HSE06 hybrid DFT predicts that a Si dangling bond (backed by two Si and one Ge, a centre of the Pb family) near the interface of SiO₂/Si₀.₇₅Ge₀.₂₅(001) strained to Si (0.9 Å into the Si0.75Ge0.25 from interface 1, total charge 0, reaction: Si-F + H2O → Si-OH + HF) (remark: one path at one site in one model; the reactants have a lower arrangement; not checked against measurements) has an energy barrier from the initial state to the transition state of 0.85 eV and a reaction energy (negative = exothermic) of -0.11 eV.
RPBE predicts that a dangling bond of Ge3≡Ge• type near the Ge(001)/GeO₂ interface (1.5 Å into the Ge from interface 2, total charge 0, reaction: Ge-H + H2O → Ge-OH + H2) (remark: one path at one site in one model; not checked against measurements) has an energy barrier from the initial state to the transition state of 1.68 eV.
HSE06 hybrid DFT gives a regular Si-O bond near the interface of SiO2 on Si(001) (0.5 Å into the Si from interface 1, total charge 0, reaction: Si-O + H2O → Si-OH + H-O) (remark: one path at one site in one model; not checked against measurements) an energy barrier from the initial state to the transition state of 1.51 eV, an energy of the transition state relative to the final state of 0.71 eV and a reaction energy (negative = exothermic) of 0.80 eV.
HISS gives a regular Al-O bond near the interface of Al2O3 on As-terminated GaAs(001) (2.7 Å into the amorphous Al2O3 from interface 1, the upper As-terminated (001) face of GaAs against Al2O3, total charge 0, reaction: Al-O + H2 → Al-H + H-O) (remark: one path at one site in one model; the bonds that change differ from those named; not checked against measurements) an energy barrier from the initial state to the transition state of 0.99 eV, an energy of the transition state relative to the final state of 0.97 eV and a reaction energy (negative = exothermic) of 0.02 eV.
r2SCAN meta-GGA predicts that a C adatom sitting over a second-layer C, with a dangling bond and three Si back-bonds, near the SiO₂ interface on polar 4H-SiC faces (0.5 Å into the amorphous SiO2 from interface 1, the Si face, (0001), of 4H-SiC against SiO2, total charge 0, reaction: C• + HF → C-F + H) (remark: one path at one site in one model; a route with other bond changes is lower; the released atom ends up bonded, not free; an end point may not be fully relaxed; more than one step, with one saddle converged; the path dips below its start; not checked against measurements) has an energy barrier from the initial state to the transition state of 1.54 eV.
HISS predicts that a Ga dangling bond (back-bonds to two As and one O) near Al₂O₃ on In₀.₅Ga₀.₅As(001) with a cation-terminated surface (0.5 Å into the In0.5Ga0.5As from interface 2, the lower cation-terminated (001) face of In0.5Ga0.5As against Al2O3, total charge -1, reaction: Ga-H → bare Ga + H in a nearby bond) (remark: one path at one site in one model; the bonds that change differ from those named; not checked against measurements) has an energy barrier from the initial state to the transition state of 1.53 eV, an energy of the transition state relative to the final state of 0.49 eV and a reaction energy (negative = exothermic) of 1.04 eV.
RPBE predicts that a regular Hf-O bond near the interface of orthorhombic HfO2(100) on amorphous SiO2 (0.6 Å into the orthorhombic HfO2 from interface 1, total charge 0, reaction: Hf-O + HF → Hf-F + H-O) (remark: one path at one site in one model; not checked against measurements) has an energy barrier from the initial state to the transition state of 0.58 eV, an energy of the transition state relative to the final state of 0.27 eV and a reaction energy (negative = exothermic) of 0.30 eV.
r²SCAN+rVV10 gives the oxygen vacancy near the interface between amorphous Al₂O₃ and SnO(001) (6.0 Å into the amorphous Al2O3 from interface 1, total charge +1, reaction: H in the O vacancy → the vacancy + H on a nearby anion) (remark: one path at one site in one model; not checked against measurements) an energy barrier from the initial state to the transition state of 2.57 eV, an energy of the transition state relative to the final state of 0.20 eV and a reaction energy (negative = exothermic) of 2.37 eV.
HSE06 hybrid DFT gives an O vacancy near the interface of HfO2/SiO2 on Si(001) (0.3 Å into the Si from interface 1, the upper (001) face of Si against SiO2, total charge 0, reaction: Si-Si + NH3 → Si-NH2 + H-Si) (remark: one path at one site in one model; the molecule starts bonded to another atom; not checked against measurements) an energy barrier from the initial state to the transition state of 3.88 eV and a reaction energy (negative = exothermic) of 2.53 eV.
HSE06 hybrid DFT predicts that a Si dangling bond (backed by two Si and one O) near the interface of HfO2 on Si(001) (0.4 Å into the Si from interface 1, the upper (001) face of Si against HfO2, total charge -1, reaction: Si-H + H in a bond of the channel → bare Si + H2) (remark: one path at one site in one model; the bonds that change differ from those named; this method missed its lab check) has an energy barrier from the initial state to the transition state of 1.14 eV, an energy of the transition state relative to the final state of 0.59 eV and a reaction energy (negative = exothermic) of 0.54 eV.
HISS predicts that a Si dangling bond backed by two Si and one Ge near the SiO₂/Si₀.₅Ge₀.₅(001) interface, with the Si₀.₅Ge₀.₅ strained to Si (0.8 Å into the Si0.5Ge0.5 from interface 2, total charge 0, reaction: Si• + NH3 → Si-NH2 + H) (remark: one path at one site in one model; the bonds that change differ from those named; the released atom ends up bonded, not free; not checked against measurements) has an energy barrier from the initial state to the transition state of 1.84 eV, an energy of the transition state relative to the final state of 1.09 eV and a reaction energy (negative = exothermic) of 0.75 eV.
r²SCAN+rVV10 gives a N3≡Ga• dangling bond near the SiO₂/GaN polar-face interfaces (0.7 Å into the GaN from interface 1, the Ga face, (0001), of GaN against SiO2, total charge 0, reaction: Ga• + HCl → Ga-Cl + H) (remark: one path at one site in one model; the released atom ends up bonded, not free; an end point may not be fully relaxed; more than one step, with one saddle converged; the path dips below its start; not checked against measurements) an energy barrier from the initial state to the transition state of 0.77 eV.